Computed values

At the HSE06 on r2SCAN+rVV10 geometries level, Y-doped antipolar orthorhombic Pbca HfO2 with 6.25% Y on the cation sites and 1.56% charge-compensating O vacancies on the O sites (coherent with the (111) plane of the polar phase at +3% biaxial strain, in its own most stable orientation, one SQS supercell (Hf30Y2O63)) (remark: not checked against measurements) shows a calculated energy band gap (counting any defect levels) of 5.6 eV. At the HSE06 on r2SCAN+rVV10 geometries level, Ba,Ta-codoped polar orthorhombic Hf0.5Zr0.5O2 (Pca2₁) with 6.25% Ba and 12.5% Ta on the cation sites (zero stress, single Hf13Zr13Ta4Ba2O64 SQS, homogeneous polarization switching via the tetragonal phase) shows a calculated energy band gap (at the transition state) of 4.9 eV. According to HSE06 on r2SCAN+rVV10 geometries, monoclinic P21/c Hf0.5Zr0.5O2 co-doped with Y (6.25%) and W (3.12%) on the cation sublattice (relaxed lattice parameters and positions (zero stress), one Zr15Hf14Y2WO64 SQS, no configurational averaging) (remark: not checked against measurements) has a calculated energy band gap (counting any defect levels) of 3.9 eV. According to HSE06 on r2SCAN+rVV10 geometries, zb-GaN:Sr,Zr with Sr on 4.17% and Zr on 4.17% of cation sites (relaxed lattice parameters and positions (zero stress), one Ga44Sr2Zr2N48 SQS, no configurational averaging) (remark: this method missed its lab check) has a calculated energy band gap (counting any defect levels) of 2.3 eV. According to HSE06 on r2SCAN+rVV10 geometries, monoclinic P21/c HfO2 co-doped with La (3.12%) and P (3.12%) on the cation sublattice (relaxed lattice parameters and positions (zero stress), one Hf30LaPO64 SQS, no configurational averaging) (remark: not checked against measurements) has a calculated energy band gap (counting any defect levels) of 5.9 eV. At the r2SCAN level, zb-Al0.75Sc0.25N:Zn,Hf with Zn on 2.08% and Hf on 2.08% of cation sites (relaxed lattice parameters and positions (zero stress), one Al34Sc12HfZnN48 SQS, no configurational averaging) (remark: the same calculation in HSE06 missed its lab check) shows a calculated energy band gap (counting any defect levels) of 2.8 eV. According to DD-PBE0 on r2SCAN+rVV10 geometries, TiO2 in the anatase structure with 1 Ti vacancy accompanying 4 Ti-site P per 12 formula units (lowest-energy config. found, stress σ = 0, s.g. P1) (remark: not checked against measurements; the anatase cell is partly reconstructed) has a calculated energy band gap of 4.7 eV. At the PBEsol level, monoclinic P21/c ZrO2 co-doped with Zn (6.25%) and W (6.25%) on the cation sublattice (relaxed lattice parameters and positions (zero stress), one Zr28Zn2W2O64 SQS, no configurational averaging) (remark: not checked against measurements) shows a calculated energy band gap (counting any defect levels) of 2.5 eV. At the HSE06 on r2SCAN+rVV10 geometries level, Sc,V-codoped polar orthorhombic Hf0.5Zr0.5O2 (Pca2₁) with 9.38% Sc and 9.38% V on the cation sites (zero stress, single Hf13Zr13Sc3V3O64 SQS, homogeneous polarization switching via the tetragonal phase) shows a calculated energy band gap (at the transition state) of 3.5 eV. According to PBEsol, perovskite SrZrO3 with 1 La and 1 Li both substituting for Sr per 8 formula units (lowest-energy configuration found, zero stress, space group Pm) (remark: not checked against measurements) has a calculated energy band gap of 3.9 eV. At the LDA level, antipolar orthorhombic (Pbca) ZrO2 with La on 6.25% of the cation sites and compensating vacancies on 1.56% of the O sites (clamped to the polar phase's (001) plane at +3% biaxial strain, in its own lowest orientation, one quasi-random Zr30La2O63 cell) (remark: not checked against measurements) shows a calculated energy band gap (counting any defect levels) of 3.5 eV. At the LDA level, the ZrSSe-on-PtSe2 bilayer, AbC BcA stacked, with the ZrSSe layer ordered S-Zr-Se upward (stacking listed bottom to top, anions in uppercase, layers strained to a common in-plane lattice constant) (remark: not checked against measurements) shows a calculated energy band gap of 0.5 eV. At the HSE06 on r2SCAN+rVV10 geometries level, SnSSe (Se-Sn-S upward) stacked on GaSe in the AbbA BcA configuration (stacking listed bottom to top, anions in uppercase, layers strained to a common in-plane lattice constant) (remark: not checked against measurements) shows a calculated energy band gap of 1.4 eV. According to r2SCAN, o-ZrO2 (Pca2₁, polar) with 1.56% of O sites vacant and uncompensated (epitaxially constrained to the polar phase's 0% biaxially strained (001) plane, in its own most stable orientation, Zr32O63 cell) (remark: not checked against measurements) has a calculated energy band gap (counting any defect levels) of 1.7 eV. According to HSE06 on r2SCAN+rVV10 geometries, GaN (wurtzite), In content 8.33% of cation sites ((0001) film, biaxial strain ε = -3%, one Ga44In4N48 quasirandom cell, lowest-lying unconstrained +P to −P path found, 48 f.u.) has a calculated energy band gap (at the transition state) of 3.0 eV. At the HSE06 on r2SCAN+rVV10 geometries level, ZnO (wurtzite), Na content 25% and Al content 25% of cation sites (relaxed lattice parameters and positions (zero stress), one Zn24Na12Al12O48 SQS, no configurational averaging) (remark: this method missed its lab check) shows a calculated energy band gap (counting any defect levels) of 2.2 eV. According to HSE06 on r2SCAN+rVV10 geometries, AlN (wurtzite), Zn content 8.33% and Zr content 8.33% of cation sites ((0001) film with εxx = εyy = +3% in the film plane, one Al40Zn4Zr4N48 SQS supercell, all dipoles reversed together via the layered hexagonal structure) has a calculated energy band gap (at the transition state) of 3.0 eV. According to HSE06 on r2SCAN+rVV10 geometries, (Hf, C)-codoped rock-salt Al0.67Sc0.33N with 4.17% of the cations replaced by Hf and 4.17% of the anions by C (relaxed lattice parameters and positions (zero stress), one Al30Sc16Hf2C2N46 SQS, no configurational averaging) (remark: this method missed its lab check) has a calculated energy band gap (counting any defect levels) of 2.0 eV. At the DD-PBE0 on r2SCAN+rVV10 geometries level, perovskite SrZrO3 with 1 Bi and 1 Na both substituting for Sr per 8 formula units (lowest-energy config. found, stress σ = 0, s.g. P1) (remark: not checked against measurements; functionals give different space groups) shows a calculated energy band gap of 5.3 eV. At the r2SCAN+rVV10 level, the (011)-oriented head-to-tail 90° domain wall in the Pca21 phase of Hf0.5Zr0.5O2 (a twin that exchanges b and c, by the operation (a,c,b), cations ordered in planes that alternate along a) (remark: not checked against measurements) shows a calculated energy band gap (of a single domain, on the supercell's k-mesh) of 4.6 eV, a calculated energy band gap (with the walls, on the supercell's k-mesh) of 4.5 eV, a valence-band edge shift with respect to the single domain of 0.05 eV, an Ec − Ec(single domain) of -0.01 eV and a size of the potential step across the wall of 0.20 eV. According to DD-PBE0 on r2SCAN+rVV10 geometries, the Ruddlesden-Popper phase Ca4Hf3O10 ((001)-oriented film under 0% biaxial strain, space group P21/c) (remark: not checked against measurements; the Ruddlesden-Popper cell can't hold tilts that may lower it) has a calculated energy band gap of 6.8 eV. According to HSE06, Ba,W-codoped polar orthorhombic HfO2 (Pca2₁) with 6.25% Ba and 6.25% W on the cation sites (relaxed lattice parameters and positions (zero stress), one Hf28Ba2W2O64 SQS, no configurational averaging) (remark: not checked against measurements) has a calculated energy band gap (counting any defect levels) of 4.0 eV. According to LDA, t-phase Hf0.5Zr0.5O2 (space group P42/nmc) with 6.25 cation% Sn (coherent with the (111) plane of the polar phase at +2% biaxial strain, in its own most stable orientation, one SQS supercell (Hf15Zr15Sn2O64)) (remark: not checked against measurements; the tetragonal cell is distorted, and is tetragonal only on average) has a calculated energy band gap (counting any defect levels) of 3.9 eV. At the HSE06 on r2SCAN+rVV10 geometries level, HfSSe(S-Hf-Se)/GaSe in AbbA CaB stacking, HfSSe on top and its atoms listed from the bottom (stacking listed bottom to top, anions in uppercase, layers strained to a common in-plane lattice constant) (remark: not checked against measurements) shows a calculated energy band gap of 1.5 eV.